Simulation summary

Within TM, HfSi2Ge3N8 in No. 12 (remark: doubtful: it includes the strain energy of another functional's geometry) is found to have a mixing enthalpy with respect to R-3m Si3Ge3N8 and R-3m Hf3Ge3N8 of 108.6 meV per atom.